| formula | case | functional | remark | result |
|---|---|---|---|---|
| clean Cu(111) vs. AlN(0001) with 75% of the top-layer Al atoms capped by NH₂ and the other 25% by NH₃ | initial uptake of HfCl4 after the inhibitor butylphosphonic acid (100 Pa; a layer with a one-molecule gap in each cell wherever it stays), at 10 Pa precursor | transition-state theory on r2SCAN+rVV10 (no better than guessing on published processes) | this method missed its lab check on sticking probabilities; first steps on ideal surfaces, not a film's selectivity; this approach missed its lab check on selectivity; uptake on Cu(111) is rough | log10 of the uptake selectivity for Cu(111) over AlN (ratio of rates) at 150 °C -9.8; log10 of the uptake selectivity for Cu(111) over AlN (ratio of rates) at 250 °C -8.8; log10 of the uptake selectivity for Cu(111) over AlN (ratio of rates) at 350 °C -7.9 |
| CHCHCHCCH* + O* → CHCCHCHC* + OH* on Ru(101̄1) | - | optB88-vdW//rev-vdW-DF2 | the same calculation in rev-vdW-DF2 missed its lab check | energy barrier measured from the isolated adsorbed reactants 1.17 eV |